- iron metagermanate clinopyroxene in No. 15, (110) face, 13.0 Å film: PBEsol+DMFT largest lasting moment of a d shell in the paramagnet 3.863 μB, largest instantaneous moment of a d shell 3.883 μB
- FeGaGe in No. 70, substitutional Si impurity at the Ge site, 1 in 12: PBEsol+DMFT largest lasting moment of a d shell in the paramagnet 0.841 μB, largest instantaneous moment of a d shell 1.843 μB
- Mg2TiIn3S8 in R-3m: PBEsol+DMFT largest lasting moment of a d shell in the paramagnet 0.967 μB, largest instantaneous moment of a d shell 1.490 μB
- Pd2BiTe3 in No. 164, substitutional As impurity at the Bi site, 1 in 6: PBEsol+DMFT largest lasting moment of a d shell in the paramagnet 0.045 μB, largest instantaneous moment of a d shell 0.796 μB
- HfRuCo2B in No. 10: PBEsol+DMFT largest lasting moment of a d shell in the paramagnet 0.298 μB, largest instantaneous moment of a d shell 1.448 μB
- V2ZnN in P63/mmc, (10-10) surface, 5.0 Å film: PBEsol+DMFT largest lasting moment of a d shell in the paramagnet 0.647 μB, largest instantaneous moment of a d shell 2.007 μB, mass enhancement of the quasiparticles 1.526
- Cu6SeS3Cl4 in No. 146: PBEsol+DMFT largest lasting moment of a d shell in the paramagnet 0.045 μB, largest instantaneous moment of a d shell 0.512 μB, mass enhancement of the quasiparticles 1.033
- CoNi3CuAl5 in No. 99: PBEsol+DMFT largest lasting moment of a d shell in the paramagnet 0.258 μB, largest instantaneous moment of a d shell 1.323 μB
- La3Pt2NiIn3 in No. 189, (10-10) face, 6.6 Å film: PBEsol+DMFT largest lasting moment of a d shell in the paramagnet 0.107 μB, largest instantaneous moment of a d shell 0.979 μB, mass enhancement of the quasiparticles 1.087
- CoNiAl6 in No. 160, (11-20) face, 4.1 Å film: PBEsol+DMFT largest lasting moment of a d shell in the paramagnet 1.394 μB, largest instantaneous moment of a d shell 1.772 μB, mass enhancement of the quasiparticles 2.850
- TiMnAl2 in No. 123: PBEsol+DMFT largest lasting moment of a d shell in the paramagnet 2.754 μB, largest instantaneous moment of a d shell 3.095 μB
- TiOBr in Pmmn: PBEsol+DMFT largest lasting moment of a d shell in the paramagnet 0.191 μB, largest instantaneous moment of a d shell 1.385 μB
- BaCo2S3 in No. 63: PBEsol+DMFT largest lasting moment of a d shell in the paramagnet 0.839 μB, largest instantaneous moment of a d shell 1.671 μB
- Sr3TaTi2O9 in No. 164: PBEsol+DMFT largest lasting moment of a d shell in the paramagnet 0.164 μB, largest instantaneous moment of a d shell 1.247 μB
- La8RhGe5 in I-4, neutral N interstitial, 28-atom cell: PBEsol+DMFT largest lasting moment of a d shell in the paramagnet 0.024 μB, largest instantaneous moment of a d shell 1.228 μB
- Ti5TaAl2C4 in No. 164: PBEsol+DMFT largest lasting moment of a d shell in the paramagnet 0.064 μB, largest instantaneous moment of a d shell 1.542 μB